DFT results

| Compound | Space group | Case | Theory | Remark | Result | experiment |
|---|---|---|---|---|---|---|
| Ti₂FeCoAl₈ | I4/mmm | - | r2SCAN | - | lowest optical phonon at the zone centre (negative if imaginary) 129.7 cm⁻¹ | - |
| Au3Cu2Sn | R32 | - | PET-OMat-S (machine-learned potential) | - | lowest optical phonon at the zone centre (negative if imaginary) 23.58 cm⁻¹ | - |
| BiSAt | P2₁/m | - | LDA | - | lowest optical phonon at the zone centre (negative if imaginary) 36.59 cm⁻¹ | - |
| LuSbS₄ | C2/c | - | SevenNet-0 (machine-learned potential) | - | lowest optical phonon at the zone centre (negative if imaginary) 65.91 cm⁻¹ | - |
| ordered In₀.₇₅Al₀.₂₅Sb₀.₂₅P₀.₇₅ | Pmm2 | at the lattice parameters of In₃AlAsP₃ | HSE06 | - | lowest optical phonon at the zone centre (negative if imaginary) 61.54 cm⁻¹ | - |
| wurtzite-derived zinc silicon nitride | - | - | r2SCAN+D3(BJ) | - | lowest optical phonon at the zone centre (negative if imaginary) 146.1 cm⁻¹; mean electronic relative permittivity 4.777; long-wavelength refractive index (mean over directions) 2.186 | ZnSiN2 (Pna21): refractive index = 2.205 (film, at 676.4 nm, along c, TE max guided mode, assumed to be n_z) |
| ordered In₀.₅Ga₀.₅P₀.₅As₀.₅ | Pmm2 | - | PBEsol | - | lowest optical phonon at the zone centre (negative if imaginary) 43.79 cm⁻¹ | - |
| La₂AgZn₃ | P6̄m2 | - | PET-OMAD-S (machine-learned potential) | doubtful: it relaxed to a cell whose proportions differ from the given one's by over 8% | lowest optical phonon at the zone centre (negative if imaginary) 46.27 cm⁻¹ | - |
| ZrTiSi | I4/mmm | - | PBEsol | - | lowest optical phonon at the zone centre (negative if imaginary) 139.8 cm⁻¹ | - |
| BaH₂CdO₂Cl₂ | P3m1 | - | PBEsol | - | lowest optical phonon at the zone centre (negative if imaginary) 38.45 cm⁻¹; mean electronic relative permittivity 3.458; long-wavelength refractive index (mean over directions) 1.860; birefringence (extraordinary less ordinary index) -0.049 | - |
| Ca₄BiTe₂Br | I4/mmm | at p = 0.5 GPa | LDA | - | lowest optical phonon at the zone centre (negative if imaginary) 52.98 cm⁻¹ | - |
| half-Heusler ScPdBi | F4̄3m | - | PBEsol | - | lowest optical phonon at the zone centre (negative if imaginary) 151.9 cm⁻¹; mean lattice thermal conductivity at 300 K 9.692 W/(m K); mean lattice thermal conductivity at 300 K with a single isotope of each element 9.770 W/(m K) | - |